DFT results

MoW3Cr9 (R3m)
functional: PET-OMat-S (machine-learned potential)
bulk modulus: 240 GPa

orthorhombic Y5Ru2Au intermetallic (No. 69)
functional: DFT (r2SCAN)
density of states within about 0.4 eV of the Fermi level: 0.757 states/eV per atom

rhombohedral gallium aluminum phosphide GaAl5P6 (No. 146), neutral V_P (site 2 of 4), 48-atom supercell, elemental reference states
functional: WC
remark: doubtful: it includes the strain energy of another functional's geometry
defect formation energy: 4.24 eV

NiIn2 (Fddd), (100) surface, 7.9 Å film
functional: HSE12
density of states within about 0.2 eV of the Fermi level: 0.330 states/eV per atom

hexagonal tantalum molybdenum nitride Ta2MoN3 (No. 187)
functional: DFT (r2SCAN)
density of states within about 0.4 eV of the Fermi level: 0.332 states/eV per atom

rhombohedral CoNi intermetallic (No. 166)
functional: PBEsol+DMFT
largest lasting moment of a d shell in the paramagnet: 0.835 μB
largest instantaneous moment of a d shell: 1.636 μB
mass enhancement of the quasiparticles: 2.243

orthorhombic Ag3GaAl2 intermetallic (No. 59), (010) face, 17.5 Å thick layer
functional: r²SCAN-L
work function: 4.01 eV

monoclinic niobium vanadium carbide Nb4VC5 (No. 12)
functional: MACE-MPA-0 (machine-learned potential)
shear modulus (Hill average): 177.5 GPa
Young's modulus (Hill average): 448.2 GPa
Poisson's ratio (Hill average): 0.262
longitudinal speed of sound in a polycrystal: 8.693 km/s
transverse speed of sound in a polycrystal: 4.934 km/s
elastic Debye temperature: 734.6 K

tetragonal BaGeAs2 (No. 122), (110) face, 15.8 Å thick layer
functional: N12-SX
electron affinity: 2.68 eV

CoAl5 (I4/mcm), Cu substituting for Co, 1 in 4
functional: HISS
density of states within about 0.4 eV of the Fermi level: 0.237 states/eV per atom

rhombohedral BaMgPdZn intermetallic (No. 160)
functional: hybrid DFT (HSE06)
density of states within about 0.4 eV of the Fermi level: 0.472 states/eV per atom

triclinic thallium indium zirconium telluride Tl5In3Zr2Te8 (No. 1)
functional: DFT (r2SCAN)
density: 6.976 g/cm³
mean distance to the nearest neighbour: 3.026 Å
lattice constant a: 7.679 Å
lattice constant b: 8.654 Å
lattice constant c: 9.914 Å
mean distance from Tl to its 4 nearest neighbours: 3.329 Å

Ga6Al2AsSb7 (P3m1), neutral As-on-Al antisite (site 1 of 2), 48-atom cell, from the pure elements
functional: SevenNet-l3i5 (machine-learned potential)
defect formation energy: 1.13 eV

trigonal InGaNAs (No. 156), (11-20) face, 5.6 Å thick layer
functional: SevenNet-0 (machine-learned potential)
surface energy: 0.42 J/m²

tetragonal Sc3GeN (No. 127)
functional: HSE12+SOC
theoretical band gap: 0.00 eV

CaIr2In2 (Fmmm)
functional: PET-OMAD-S (machine-learned potential)
volume: 21.3 Å³ per atom

trigonal vanadium tantalum carbide VTaC2 (No. 143), Mo_Ta (site 3 of 3), 1 in every 9 substituted
functional: DFT (PBEsol)
density of states within about 0.4 eV of the Fermi level: 0.508 states/eV per atom

monoclinic Li8Pb3 intermetallic (No. 12), (110) face, 8.1 Å thick layer
functional: r²SCAN+rVV10+SOC
density of states within about 0.2 eV of the Fermi level: 0.412 states/eV per atom

triclinic ordered AgBTe0.25S0.25Se1.5 (No. 1)
functional: DFT (r2SCAN)
mean distance from Te to its 2 nearest neighbours: 2.327 Å

trigonal ordered In1.5Ga1.5N2As (No. 156), Si_Ga (site 2 of 3), 1 in every 9 substituted
functional: DFT (PBEsol)
substitution energy: -0.42 eV

triclinic S4O15I2 (No. 1), Se_I (site 1 of 2), 25% Se-doped
functional: PBE0-1/3
remark: doubtful
theoretical widest gap near the Fermi level: 3.628 eV

marrite (AgPbAsS3), (001) face, 3.6 Å thick layer
functional: PET-MAD-S 1.6 (machine-learned potential)
surface energy: 0.20 J/m²

BiSbSeTe2, Ge substituting for Sb in a sheet, 1 in 7
functional: HSE12s
theoretical widest gap near the Fermi level: 0.879 eV
largest spin moment on one atom: 0.147 μB

orthorhombic thorium chromium sulfide ThCrS3 (No. 62), (001) face, 5.8 Å thick layer
functional: hybrid DFT (HSE06)
remark: not the ground state; doubtful: it includes the strain energy of another functional's geometry
surface energy: 0.39 J/m²

orthorhombic ordered In0.5Al0.5N (No. 31), neutral V_In (site 1 of 2), 32-atom host supercell
functional: DFT (PBEsol)
remark: doubtful: the moment doesn't fit the electron count, so bands are partly filled on this k-mesh
net spin moment of the cell: 2.874 μB
largest spin moment on one atom: 0.532 μB

cubic PdCuZnAl intermetallic (No. 216), (110) face, 10.6 Å thick layer
functional: hybrid DFT (HSE06)
remark: doubtful: it includes the strain energy of another functional's geometry
surface energy: 1.31 J/m²

tetragonal NbWMo intermetallic (No. 107), (100) face, 11.1 Å thick layer
functional: DFT (PBEsol)
density of states within about 0.2 eV of the Fermi level: 0.905 states/eV per atom

Fe5GaAl2 (I4/mmm), neutral Al vacancy, 32-atom cell
functional: DFT (r2SCAN)
remark: doubtful: it relaxed to a cell whose proportions differ from the given one's by over 8%
density of states within about 0.4 eV of the Fermi level: 0.626 states/eV per atom
spin polarisation near the Fermi level: -42.01 %
net spin moment of the cell: 49.19 μB
largest spin moment on one atom: 2.741 μB

tetragonal cadmium gallate (No. 111), neutral V_Cd, 28-atom supercell, elemental reference states
functional: MS-B86bl
remark: doubtful: it includes the strain energy of another functional's geometry
defect formation energy: 4.64 eV

Y3Sb2Te, slab model of the (10-10) surface, around 11 Å thick, {211} surface in the parent cubic setting, substitutional Lu on the outermost Y sites
functional: DFT (PBEsol)
density of states within about 0.2 eV of the Fermi level: 0.623 states/eV per atom

cubic Ti6Ir7Al16 intermetallic (No. 225), Ni_Al (13-fold site), 1 in every 16 substituted
functional: AM05
remark: doubtful: it includes the strain energy of another functional's geometry
substitution energy: 1.18 eV

hexagonal V4AlC2P (No. 187)
functional: SCAN+rVV10
density of states within about 0.4 eV of the Fermi level: 0.478 states/eV per atom